{"compound": "Ba1 P2 Pd2 Y1", "space_group": "P-3m1", "method": "r2SCAN", "mean imaginary dielectric constant ε₂ due to interband transitions at wavelengths of 800 to 2500 nm": 11}
{"compound": "Au2 Pd6 Zr1", "space_group": "P4₂/mnm", "method": "r2SCAN", "Re εr at 633 nm wavelength": -2.0, "imaginary part of the dielectric constant at a wavelength of 633 nm": 24}
{"compound": "Sr2LaSi4", "space_group": "Immm", "method": "r2SCAN", "NN Si–Si separation [Å]": 2.37, "dNN(Sr–Si) [Å]": 3.19, "dNN(La–Si) [Å]": 3.29}
{"compound": "Bi2 In1 Zr6", "space_group": "P-62m", "method": "r2SCAN", "average Bader volume of Zr [Å3]": 19.7, "average Bader volume of In [Å3]": 28.0, "average Bader volume of Bi [Å3]": 33.6}
{"compound": "Al3 Hf3 N1", "space_group": "Fd-3m", "method": "r2SCAN", "L* (CIELAB colour)": 73, "a* coordinate in CIELAB color space": -1, "b* value": -1, "C*ab": 2}
{"compound": "C13H13FN2O3", "space_group": "P-1", "method": "r2SCAN+rVV10", "E_form [eV/atom]": -0.25}
{"compound": "Ag12Zn3In", "space_group": "P4/mmm", "method": "r2SCAN", "Re εr at 633 nm wavelength": -18, "imaginary part of the dielectric constant at a wavelength of 633 nm": 7.4}
{"compound": "Ca7 N6 Zr1", "space_group": "Ibam", "method": "r2SCAN", "Zr-site Vzz [×10²¹ V/m²]": 9.96, "Zr-site field-gradient asymmetry parameter": 0.08, "magnitude of CQ(Zr) [MHz]": 42.4, "maximum zirconium nuclear quadrupole resonance (NQR) frequency [MHz]": 12.7}
{"compound": "Na3 Pa1 S6 Ti2", "space_group": "C2/m", "method": "r2SCAN", "electron occupation of the 6d subshell per protactinium atom": 2.7, "electron occupation of the 5f subshell per protactinium atom": 1.7, "occupied Pa 5f band centre relative to the VBM [eV]": -2.01, "electron occupation of the 3d subshell per titanium atom": 2.7, "occupied Ti 3d band centre relative to the VBM [eV]": -2.00, "electron occupation of the 3p subshell per sulfur atom": 4.8}
{"compound": "Ba1 P1 Pt1", "space_group": "P2₁3", "method": "r2SCAN", "electron occupation of the 5p subshell per barium atom": 6.0, "band center ε_5p − EF of occupied Ba states [eV]": -13.77, "electron occupation of the 5d subshell per platinum atom": 9.1, "band center ε_5d − EF of occupied Pt states [eV]": -3.79, "electron occupation of the 3p subshell per phosphorus atom": 4.1, "band center ε_3p − EF of occupied P states [eV]": -3.84}
{"compound": "Mn1 S5 Zn4", "space_group": "Cm", "method": "r2SCAN", "mean Bader charge on zinc atoms [e]": 0.96, "mean Bader charge on manganese atoms [e]": 1.22, "mean Bader charge on sulfur atoms [e]": -1.02}
{"compound": "Al5 Ba2 Zn3", "space_group": "Ibam", "method": "r2SCAN", "shear elastic modulus [GPa]": 37.9, "Young's modulus [GPa]": 92.1, "Poisson's ratio": 0.22, "mass density [g/cm^3]": 4.44, "inverse volume compressibility [GPa]": 54.1, "universal elastic anisotropy (AU)": 0.58}